First-principles data

1. SnSi3As4S4 in P1: rev-vdW-DF2 effective mass of electrons 0.43 m_0
2. ScOCl (scandium oxide chloride) in C2/m: rVV10 calculated direct gap Eg,dir 3.957 eV
3. Pb4GeSi7 in P3m1, on the lattice of Sn4GeSi7: DFT (LDA) calculated band-gap energy 0.00 eV
4. Ta6NbWC4N4 in Fmm2, -1% uniaxial strain along [010]: HSE12 calculated band-gap energy 0.00 eV
5. TaRuCoAl in Pmmm: SOGGA (remark: without LO-TO splitting) highest phonon wavenumber at q = 0 (without LO–TO splitting) 381 cm-1
6. CdZnSeTe in R3m: DFT (LDA) calculated band-gap energy 0.00 eV
7. NiFe in Pm-3m: DFT (PBEsol) N(E) within ~0.2 eV of EF 1.567 states/eV per atom, spin polarization near EF -82.52 %, largest single-site spin moment (m_max) 2.685 μ_B [measured: Fe0.5Ni0.5 (alloy, Fm-3m): ordered moment 2.6 μB (for Fe, neutron diffraction and magnetometry)]
8. SbS2 in C2/m: mTASK calculated direct gap Eg,dir 1.711 eV
9. CaOsF6 in R-3m: hybrid DFT (HSE06) largest single-site spin moment (m_max) 1.233 μ_B
10. Co2Mg3 in P-3m1, on the lattice of Co2In3: DFT (PBEsol) net magnetic moment μ 0.40 μB per atom
11. YCr2Ga2 in I4/mmm: mBEEF (remark: doubtful: it includes the strain energy of another functional's geometry) formation energy -0.35 eV per atom
12. Sr3N2 (tristrontium dinitride) in R-3c: DFT (r2SCAN) stiffness matrix element C33 89.83 GPa, stiffness matrix element C44 25.84 GPa, Poisson's ratio (Voigt–Reuss–Hill average) 0.298, longitudinal sound speed in the polycrystalline material 4.711 km s⁻¹, vt (polycrystal) 2.526 km s⁻¹, elastic-constant Debye temperature TD 296.9 K